| compound | case | theory | result |
|---|---|---|---|
| first reaction intermediate in the aqueous-phase scission of the W–O linkage of WO2(OH)–OWO2OH (modelling WO3) by F⁻ | 4 further explicit waters, etchant at 1 mol/L, a path on which the metal first binds the new group; at this point: with the bond whole and a new group other than water on the metal | B3LYP-D4/C-PCM | r(W–O_leaving) 1.928 Å; new W–F bond length 2.103 Å; angle between the newly formed bond and the leaving-group bond 83 degrees |
| gas-phase protolysis WH(CH3O)Cp2 + CH3OH → W(CH3O)2Cp2 + H2 | - | ωB97X-D3(BJ) | newly formed W–O bond distance in product 1 2.02 Å; W–O Mayer bond order in the first product (new bond) 0.87; q_Hirshfeld(W) in product 1 0.45 e; length of the new H-H bond in the second product 0.76 Å; second-product Mayer bond order for the new H-H bond 1.00 |
| 3rd TS for W-O cleavage with HF2⁻(aq) as the etching species and the WO2(OH)-OWO2OH cluster standing in for WO3 | 4 further explicit waters, etchant at 1 mol/L, a path on which the metal first binds the new group; at this point: H transfer | B3LYP-D4/C-PCM | r(W–O_leaving) 2.319 Å; unsigned wavenumber of the imaginary mode 256 cm-1 |
| gaseous WOCl4(py) | name: tetrachlorooxo(pyridine)tungsten | ωB97X-D3(BJ) | interatomic distance d(W-O) 1.669 Å; W–Cl distance (center to ligand) 2.305 Å; interatomic distance d(W-N) 2.447 Å; smallest Cl–W–Cl bond angle 88 degrees; largest ∠Cl–W–Cl 164 degrees; Cl–W–N valence angle 82 degrees |
| gas-phase conversion of WOF4 to WO(CH3CH2O)F3 via protonolysis by CH3CH2OH with release of HF | - | ωB97X-D3(BJ) | newly formed W–O bond distance in product 1 1.85 Å; W–O Mayer bond order in the first product (new bond) 1.19; q_Hirshfeld(W) in product 1 0.93 e; H–F internuclear separation for the new bond in the second-listed product 0.93 Å; MBO(H–F) for the new bond in the second product 0.97 |